According to r²SCAN, the (20-21) hexagonal Sc2GeN surface in P6_3/mmc has a surface energy of 1.40 J/m2. According to vdW-DF-cx, monoclinic Bi4GeS7 in P2_1/m has a net magnetic moment of 0.00 μB/atom. At the HSE06 level, BaSr3Be4F16 in P1 shows a calculated band gap of 9.95 eV. At the r2SCAN+rVV10 level, MoGa2 in Cmcm shows a formation energy of -0.20 eV/atom. According to HSE06, tetragonal BiCu2BS4 in I-4 has a calculated least direct gap of 1.91 eV, a calculated band gap with spin-orbit coupling of 1.02 eV, a density of 5.16 g/cm³ and an energy above competing phases of 119 meV/atom. According to r2SCAN, without spin-orbit coupling, at 300 K, HP1-SiS2 has a density-of-states mass of the electrons of 0.83 mₑ and a density-of-states mass of the holes of 6.72 mₑ. According to r²SCAN, the (001) surface of HfGeSe in P4/nmm (remark: on (001), next to Hf and Se) has a barrier to splitting gaseous H2 in r2SCAN of 1.82 eV, a transition-state energy for splitting H2 in r2SCAN of 1.82 eV and an energy of H2's fragments side by side in r2SCAN of 1.53 eV. According to r²SCAN, orthorhombic Ru3GaGe2 in Cmmm has a formation energy of -0.29 eV/atom. According to r²SCAN, trigonal SrHf2N3 in P-3m1 has a formation energy of -1.72 eV/atom. According to the study of a defect (r2SCAN+rVV10, against HSE06's band edges), the H_i defect in rhombohedral Li2Ca2MgSn2Te6 in R3m has a defect's formation energy in mid-gap, under the growth that favours it of 1.46 eV. According to r²SCAN, monoclinic Ag2SiF6 in C2/m has a bulk modulus of 26 GPa. At the RPBE level, the (111) cubic LiNiAu6 surface in Fm-3m shows an adsorption energy of H by RPBE of 0.02 eV. At the r2SCANh level, monoclinic Be13C5N2 in C2 shows a calculated least direct gap of 2.43 eV, a density of 2.54 g/cm³ and an energy above competing phases of 31 meV/atom. At the r2SCAN+rVV10 level, monoclinic ordered Cd0.25Zn0.75O in Cm shows a volume of 12.7 Å³/atom. At the r2SCAN+rVV10 level, the (01-12) surface of alpha-AgGaO2 in R-3m shows a semilocal ionisation energy of 5.73 eV and a semilocal electron affinity of 4.57 eV. According to r²SCAN, tetragonal PbZr3O8 in I-42m has a net magnetic moment of 0.00 μB/atom. At the r²SCAN level, trigonal Zn17Hf18N36 in P3m1 shows a net magnetic moment of 0.00 μB/atom. According to r²SCAN, orthorhombic Hf26Nb2Mo4C19N13 in Pmmm has a bulk modulus of 264 GPa. At the r²SCAN level, the (331) orthorhombic Hf3GeSi5 surface in Cmcm shows a surface energy of 1.51 J/m2. According to r²SCAN, trigonal SiC in P3m1 has a density of 3.18 g/cm³, an energy above competing phases of 51 meV/atom and a cohesive energy of 6.39 eV/atom. In the lab, SiC (6H, P63mc) shows a density of 3210 kg/m³, or 3.21 g/cm³ (300 K). In the lab, SiC (phase not stated) shows a cohesive energy of 283 kcal/mol, or 6.14 eV per atom (heat of vaporization). According to HSE06, orthorhombic MgInI3 in Cmcm has a calculated least direct gap of 3.55 eV and a calculated band gap with spin-orbit coupling of 3.09 eV. According to r²SCAN, orthorhombic V7Si16 in F222 has a volume of 12.9 Å³/atom. According to r²SCAN, Ca2Ru3O8 in R-3m has a formation energy of -1.83 eV/atom. According to r2SCAN+rVV10, triclinic Cs6Ta5NbBrF35 in P1 has a shear modulus of 7 GPa and a Young's modulus of 17 GPa.